Formula	Space group	System	Theory	Remark	Result
O5Sc4	I4/m, tetragonal	neutral H interstitial, 36-atom simulation cell, Sc-rich chemical potentials	HSE06	doubtful: it includes the strain energy of another functional's geometry	defect formation enthalpy ΔHf 0.76 eV
InLaZn2	Pmma, orthorhombic	(001) facet, 7.7 Å thick film	HSE06	doubtful	density of states within about 0.2 eV of the Fermi energy 0.586 states/eV per atom
HfZr6In	P-6m2	neutral In interstitial, 24-atom cell, from the pure elements	PET-OMAD-S (machine-learned potential)	-	defect formation enthalpy ΔHf 2.43 eV
TiPtAu7	Imm2	-	SevenNet-0 (machine-learned potential)	doubtful: it relaxed to a cell whose proportions differ from the given one's by over 8%	isotropic aggregate VS 0.962 km/s; elastic Debye temperature θD 125.7 K
Ba4Au3Al	Pmm2	neutral O interstitial, 32-atom cell	HSEsol	-	density of states within about 0.4 eV of the Fermi energy 0.605 states/eV per atom
ordered Hg0.75Zn0.25Te	I-42m, tetragonal	Cd atom occupying a Hg lattice site (site 1 of 2), 1-in-12 replacement	HSE06	-	calculated widest band gap in the vicinity of the Fermi level 0.497 eV; calculated energy gap between occupied and unoccupied states 0.497 eV
AsIn3Te4Zn	P1, triclinic	Cu atom occupying a Zn lattice site, 1-in-4 replacement	r2SCAN	-	substitution energy E_sub 1.34 eV
ordered Mg0.5Zn0.5Se	Pmn2_1, orthorhombic	(100) facet, 10.2 Å thick film	PBEsol	-	calculated minimum direct band gap 2.231 eV
Cd7Se2Te5	R3m, rhombohedral	Au atom occupying a Cd lattice site (site 4 of 7), 1-in-21 replacement	r2SCAN	-	a-axis lattice constant 4.544 angstrom; lattice parameter c 77.74 angstrom; mean dopant-site bond length (CN = 4) 2.684 angstrom; lattice volume change on a per-atom basis -0.739 %
Ga2MgZr	P4/mmm, tetragonal	Zn atom occupying a Ga lattice site, 1-in-16 replacement	optB88-vdW	-	density of states within about 0.4 eV of the Fermi energy 0.323 states/eV per atom
ε-FeSi-type NiSi	-	Mg atom occupying a Ni lattice site, 1-in-16 replacement	LDA	doubtful: it includes the strain energy of another functional's geometry	substitution energy E_sub 3.00 eV
RhRuTi2	Fm-3m, cubic	(110) facet, 8.6 Å thick film	vdW-DF3-opt1	doubtful: it includes the strain energy of another functional's geometry	E_surf 2.30 J/m2
Na2BiSbO4	C2	F substituting for O (3-fold site), 1 in 16	HSE06	doubtful: it includes the strain energy of another functional's geometry	substitution energy E_sub -0.37 eV
MgTe	R-3m, rhombohedral	Bi atom occupying a Te lattice site, 1-in-14 replacement	vdW-DF	-	total spin magnetic moment of the cell 1 Bohr magnetons; highest spin moment of any atom 0.498 Bohr magnetons
Ni6Zn2Ge	-	(10-10) film, about 12 Å thick (on the ordered crystal's own axes)	HSE06	-	calculated band gap Eg 0.00 eV
PtSe6SnTi	P312, trigonal	-	r2SCAN+D3(BJ)	-	enthalpy of formation -0.66 eV/atom